Calculated properties

When an In atom (bonded to 5 O; 3.01 Å from the defect) at interstitial H (charge -1; as H on metal; nearest metals In at 1.9 Å, Zn at 2.0 Å, In at 2.2 Å, In at 3.0 Å and In at 3.4 Å) in a-In-Zn-O (cation ratio In:Zn = 1:1) is calculated with r²SCAN (remark: not checked against measurements; a learned potential made the glass; usually not the lowest form at this charge; includes a lasting rearrangement of the glass; without the cell's charged background, about 0.2 eV higher per unit of positive charge; with the core hole its sign may differ), the initial-state In 1s binding-energy shift (relative to its element's mean in the defect-free film) is -0.16 eV and the initial-state In 1s binding-energy shift (relative to the same atom without the defect) is -0.10 eV. We ran HSE06 on r²SCAN geometries on a Ga atom (bonded to 4 O; 2.52 Å from the defect) at an O vacancy with one H 2.8 Å away (charge -1; as H on metal; the missing O was bonded to 3 Ga; the metals nearest to the vacant site are Ga at 1.5 Å, Ga at 1.6 Å, Ga at 2.3 Å, Ga at 2.9 Å and Ga at 3.1 Å) in a-Ga-Zn-O (cation ratio Ga:Zn = 5:1) (remark: such values missed their lab check; a learned potential made the glass; metals trap two of the electrons) and found that its quadrupole coupling C_Q of ⁷¹Ga is -11.8 MHz. When amorphous solid Ti72Si18O10 (liquid-quenched, without atomic vibrations) is calculated with PBEsol + Kubo-Greenwood (remark: the same calculation in r2SCAN missed its lab check on glasses; a learned potential made the glass), the residual resistivity is 190 μΩ cm. When a shorted capacitor of polar (Pca21) Hf0.5Zr0.5O2 (111) between Pt(111) electrodes (10 cation planes thick, ordered alloy, fcc Pt strained to fit the film, abrupt single-domain model, polarization counted from cubic fluorite) is calculated with PBEsol on r²SCAN+rVV10 geometries (remark: not checked against measurements; an electrode reconstructed), the out-of-plane electric field in the film (negative if it opposes the polarization) is -0.1 MV/cm.